{"compound": "Ti-Co-Zn compound Ti2CoZn", "space_group": "#123", "method": "r2SCAN meta-GGA", "density of states within about 0.2 eV of the Fermi level [states/eV per atom]": 0.872, "mean Fermi velocity [10⁵ m/s]": 2.663}
{"compound": "TlHgAsS3", "space_group": "Cmce", "system": "Au substituting for Hg, 1 in 4", "method": "DFT (PBEsol)", "lattice constant a [Å]": 8.151, "lattice constant b [Å]": 8.899, "lattice constant c [Å]": 16.09, "mean distance from the doped site to its 4 nearest neighbours [Å]": 2.481, "change in volume per atom [%]": -1.390}
{"compound": "In4GaNAs4", "space_group": "#82", "system": "(1 0 0)-oriented surface, 4.5 Å slab", "method": "HSE03", "computed band gap [eV]": 0.55}
{"compound": "BaPdZnSb2", "space_group": "Cmme", "system": "Pb substituting for Sb (4-fold site), 1 in 12", "method": "r2SCAN+rVV10", "remark": "doubtful: it includes the strain energy of another functional's geometry", "substitution energy [eV]": 0.42}
{"compound": "In5NP4", "space_group": "#8", "system": "neutral Va_In center (site 2 of 5), pure-element reservoirs, 30-atom supercell", "method": "r2SCAN meta-GGA", "defect formation energy [eV]": 4.49}
{"compound": "CoC4N2H4Cl2", "system": "neutral N_C center in a sheet, simulation box of 26 atoms", "method": "r2SCAN meta-GGA", "remark": "doubtful", "electron affinity [eV]": 4.01}
{"compound": "Mg-La-Au-Zn compound Mg2LaAu4Zn", "space_group": "#166", "system": "(11-20)-oriented surface, 6.8 Å slab", "method": "r2SCAN meta-GGA", "mean distance to the nearest neighbour [Å]": 2.749, "distance between the film's outermost nuclei [Å]": 4.777, "shortest distance between two atoms [Å]": 2.674}
{"compound": "6R-TaSe2", "system": "Sb_Se center (site 2 of 4), 1 in every 16 substituted", "method": "r2SCAN-L", "density of states within about 0.4 eV of the Fermi level [states/eV per atom]": 0.569}
{"compound": "Sr-Mg-Cu-Ga compound SrMgCu2Ga2", "space_group": "#12", "system": "In_Mg center, 1 in every 4 substituted", "method": "r2SCAN+SOC", "remark": "doubtful: it includes the strain energy of another functional's geometry", "substitution energy [eV]": 0.52}
{"compound": "La2Cu3Si (lanthanum copper silicide)", "space_group": "#194", "system": "neutral Va_Cu center, pure-element reservoirs, 36-atom supercell", "method": "DFT (PBEsol)", "defect formation energy [eV]": 0.82}
{"compound": "WHfTe2S2", "space_group": "#8", "method": "rSCAN", "remark": "doubtful: it includes the strain energy of another functional's geometry", "energy of mixing from WHfTe4 and WHfS4 in the Cm structure [meV/atom]": -12.29}
{"compound": "ScCu4P2", "space_group": "R-3m", "method": "DFT (PBEsol)", "remark": "without LO-TO splitting", "top optical phonon [cm⁻¹]": 321}
{"compound": "Co-Ni-Cu compound Co3NiCu10", "space_group": "#5", "method": "HSE06 hybrid DFT", "remark": "doubtful: it includes the strain energy of another functional's geometry", "energy of formation [eV per atom]": 0.06}
{"compound": "AgBC4PN3", "space_group": "R3m", "method": "HSE06 hybrid DFT", "computed band gap [eV]": 5.07}
{"compound": "Cu3Al2InSe6 (copper aluminum indium selenide)", "space_group": "#5", "method": "r2SCAN+D3(BJ)", "hole mass (harmonic mean over directions) [m_e]": 0.475, "shear modulus (Hill average) [GPa]": 18.14, "Young's modulus (Hill average) [GPa]": 45.53, "highest zone-centre vibration of the computed cell [cm⁻¹]": 373.4, "energy of mixing from CuAlSe2 and CuInSe2 in the P-4m2 structure [meV/atom]": -8.516, "Poisson's ratio (Hill average)": 0.255}
{"compound": "ScAgO2", "space_group": "P63/mmc", "method": "r2SCAN meta-GGA", "volume [Å³ per atom]": 13.9}
{"compound": "Na2AgPbCl6 (sodium silver lead chloride)", "space_group": "#146", "system": "F_Cl center (site 2 of 2), 1 in every 24 substituted", "method": "DFT (PBEsol)", "density of states within about 0.4 eV of the Fermi level [states/eV per atom]": 0.276}
{"compound": "V4Ru4Ir5", "space_group": "I4/m", "method": "r2SCAN meta-GGA", "lattice constant a [Å]": 9.695, "lattice constant c [Å]": 3.790, "density [g/cm³]": 14.63, "mean distance to the nearest neighbour [Å]": 2.632, "shortest distance between two atoms [Å]": 2.622}
{"compound": "In-Bi compound InBi", "space_group": "#129", "system": "(1 0 1)-oriented surface, 10.4 Å slab", "method": "vdW-DF3-opt1", "remark": "doubtful", "density of states within about 0.2 eV of the Fermi level [states/eV per atom]": 0.245}
{"compound": "Ta5Nb3Co", "space_group": "Imm2", "method": "HSE06 hybrid DFT", "computed band gap [eV]": 0.00}
{"compound": "Mg2C3", "space_group": "Pnnm", "method": "HSE12s", "computed smallest direct gap [eV]": 3.514}
{"compound": "La-Sc-Al compound LaScAl2", "space_group": "#123", "system": "(1 1 0)-oriented surface, 12.5 Å slab", "method": "DFT (PBEsol)", "surface energy [J/m²]": 1.18}
{"compound": "ordered Mg0.5Zn1.5AgF5", "space_group": "#8", "method": "DFT-LDA", "energy of mixing from Mg2AgF5 and Zn2AgF5 in the Cmcm structure [meV/atom]": 0.096}
{"compound": "FePdNi6", "space_group": "P-6m2", "system": "Co substituting for Ni (site 1 of 2), 1 in 18", "method": "HSE06 hybrid DFT", "remark": "doubtful: it includes the strain energy of another functional's geometry", "substitution energy [eV]": -0.81}
{"compound": "Zn-Ga-Al compound Zn2Ga2Al3", "space_group": "#12", "method": "HSE06 hybrid DFT", "remark": "doubtful: it includes the strain energy of another functional's geometry", "energy of formation [eV per atom]": 0.05}
{"compound": "Pt-Ag compound Pt7Ag5", "space_group": "#10", "system": "(1 0 0)-oriented surface, 17.8 Å slab", "method": "r2SCAN+SOC", "work function [eV]": 5.18}
{"compound": "Cd5Hg2ZnS8", "space_group": "P1", "system": "neutral Cd interstitial, 32-atom cell", "method": "DFT (PBEsol)", "computed widest gap near the Fermi level [eV]": 0.441, "computed gap between filled and empty levels [eV]": 0.441}
{"compound": "Ag5Cu3", "space_group": "R-3m", "method": "BEEF-vdW", "energy of formation [eV per atom]": 0.10}
{"compound": "Zr-Ta-Ru compound ZrTaRu", "space_group": "#107", "method": "HSE06 hybrid DFT", "computed band gap [eV]": 0.00}
{"compound": "TiSiC2", "space_group": "#156", "system": "B_Si center, 1 in every 9 substituted", "method": "r2SCAN meta-GGA", "substitution energy [eV]": 3.29}
{"compound": "Y2IrRh3Ge4 (yttrium iridium rhodium germanide)", "space_group": "#21", "method": "optB88-vdW", "density of states within about 0.4 eV of the Fermi level [states/eV per atom]": 0.468}
{"compound": "ZrIr", "space_group": "P21/m", "system": "neutral Ir-on-Zr antisite (14-fold site), 32-atom cell, Ir-rich", "method": "HSE06 hybrid DFT", "remark": "doubtful: it includes the strain energy of another functional's geometry", "defect formation energy [eV]": 0.95}